DFT results

r2SCAN meta-GGA predicts that FePdNi2B2 in #42 has an electronic DOS in a window of about ±0.4 eV centered on the Fermi energy of 0.645 states/eV per atom, a spin polarization near the Fermi level of -35.33 % and a maximum spin magnetic moment on a single atom of 2.747 Bohr magnetons.
vdW-DF predicts that Ga substituting for Zn in CaCu2Zn2 in I4/mmm (1 in 10) has an electronic DOS in a window of about ±0.4 eV centered on the Fermi energy of 0.446 states/eV per atom.
HSE06 hybrid DFT gives neutral antisite Al on the Mn sublattice (Al_Mn) in MnGa4Al in #140 (24-atom supercell) an electronic DOS in a window of about ±0.4 eV centered on the Fermi energy of 0.292 states/eV per atom, a spin polarization near the Fermi level of -30.99 %, a net spin magnetisation per cell of 7.176 Bohr magnetons and a maximum spin magnetic moment on a single atom of 3.093 Bohr magnetons.
GGA-PBEsol gives Au incorporated on the Pd sublattice (Au_Pd) in Ta3Pd2 in #139 (5.56% Au doping) an electronic DOS in a window of about ±0.4 eV centered on the Fermi energy of 0.717 states/eV per atom.
r2SCAN meta-GGA gives Fe substituting for Cr (12-fold site) in Cr5P4 in I4/m (1 in 15) an electronic DOS in a window of about ±0.4 eV centered on the Fermi energy of 0.542 states/eV per atom, a spin polarization near the Fermi level of 7.94 %, a net spin magnetisation per cell of 2.645 Bohr magnetons and a maximum spin magnetic moment on a single atom of 2.423 Bohr magnetons.
r2SCAN+SOC gives a neutral vacancy on the C sublattice (V_C) (next to 3 Hf and 3 Mo) in Ti2Hf2MoC5 in #166 (40-atom supercell) an electronic DOS in a window of about ±0.4 eV centered on the Fermi energy of 0.226 states/eV per atom.
GGA-PBEsol gives a neutral C vacancy (site 3 of 3) in TiTa3Nb2C3 in P3m1 (36-atom cell) an electronic DOS in a window of about ±0.4 eV centered on the Fermi energy of 0.553 states/eV per atom.
GGA-PBEsol predicts that a neutral Zn vacancy in La3Zn2Sn2 in Immm (35-atom cell) has an electronic DOS in a window of about ±0.4 eV centered on the Fermi energy of 0.915 states/eV per atom.